First-principles data

RPBE on r2SCAN+rVV10 geometries run on one Hf atom on a free-standing trigonal-prismatic (1H) MoTe2 monolayer missing one Te atom from its upper face (remark: not checked against measurements; assumes that the spin changes freely; leaving the opening costs more) finished: Ea for penetration of the sheet from above, from the landing site = 2.50 eV, penetration barrier from below, relative to the landing site = 2.45 eV
HSE06 run on oxygen vacancy near the Al2SiO5/GaN(0001) interface, 1.1 Å into the amorphous Al2SiO5 from interface 2, the N face, (000-1), of GaN against Al2SiO5, total charge 0, reaction: among the atoms of the O vacancy + H2, a step that breaks Al-Si and H-H and forms Al-H, Al-H, Al-H, O-Si and Si-H (remark: one path at one site in one model; not checked against measurements) finished: initial-state energy relative to the isolated neutral site and gas-phase H2 = 0.22 eV, final-state energy on the reaction path, measured from the unreacted neutral site and isolated H2 = 0.02 eV